Simulation summary

r2SCAN predicts that an O atom (bonded to 1 In and 2 Ga at 1.83 to 2.18 Å) in amorphous indium gallium oxide with an atomic In:Ga ratio of 1:5 (undefected host, quenched structure no. 2) (remark: such values missed their lab check; a learned potential made the glass) has a ¹⁷O C_Q of 6.13 MHz and a η_Q of 0.09.
ωB97M-V//r2SCAN+rVV10 predicts that the reaction Co* + 2 Cl* + 2 THF(g) → Co vacancy + CoCl2(THF)2(g) at a top Co atom (originally bonded to 5 Cl) on CoCl₂(10-14) surface (1.49 nm² slab cell) (remark: not checked against measurements) has an overall reaction energy per atom removed of 1.01 eV.
r2SCAN gives an O atom (bonded to 3 Ga; 2.68 Å from the defect) at interstitial H (charge -1; as H on metal; nearest metals Ga at 1.8 Å, In at 2.0 Å, In at 2.7 Å, In at 3.0 Å and Ga at 3.0 Å) in amorphous phase of In-Ga-Zn-O with 2:2:1 cation stoichiometry (remark: such values missed their lab check; a learned potential made the glass; usually not the lowest form at this charge) a ¹⁷O C_Q of 5.67 MHz and a η_Q of 0.41.
PBEsol + dilute-defect thermodynamics with r2SCAN vibrations predicts that a Ni self-interstitial (Niᵢ) in nickel monoaluminide [Pm-3m] (nickel split-interstitial pair centered on an nickel lattice site, approx. ⟨101⟩-oriented) (remark: not checked against measurements) has a lg c_d at thermal equilibrium, 400 °C, stoichiometric material, c_d per lattice site of -25.5, a log10 c_eq (per lattice site) at 400 °C, Al-rich by 0.2 at.% of -28.4 and a log10 c_eq (per lattice site) at 400 °C, Ni-rich by 0.2 at.% of -24.0.
r2SCAN+rVV10 gives the band of the bend of OH bonded to Si (mixed with the Si-O stretch of OH bonded to Si; the lower in wavenumber of 2 such; 3 modes per cell) at the reacting site before the step O-H* + Si(nPr)Cl3 → O-SiCl3* + C3H8 on α-cristobalite SiO₂(101) slab bearing 4.9 single silanols (≡Si-OH) per square nanometer of surface (1.6 nm² per periodic cell) (remark: such values missed their lab check in r2SCAN+rVV10) an intensity-weighted ⟨ν̃_harm⟩ of 912 cm-1 and a harmonic frequency of the deuterated isotopologue (D replacing H) of 779 cm-1.
RPBE//rev-vdW-DF2 gives the reaction Ti(N(CH3)2)2(C2H5)Cl* + H* → Ti(N(CH3)2)2Cl* + C2H6* on Al-terminated Al3Ti(110) an activation energy relative to the separately adsorbed reactants of 0.34 eV.
r2SCAN+rVV10 predicts that Ta(NtBu)(NEt2)3 adsorbed on TiN(111), with a full layer of NH in the places of the next N (adsorbed without dissociation, 0.68/nm²) (remark: not checked against measurements; an idealized termination) has an adsorption energy E_ads (negative = exothermic) of -1.16 eV.
ωB97M-V//ωB97X-D3(BJ) gives the dissociation of IrOI into IrO and I in the gas phase (remark: not checked against measurements; unsure, as CCSD(T) disagrees; a ground state's spin is unsure; spin-contaminated) a ΔE_diss(0 K) of 2.63 eV.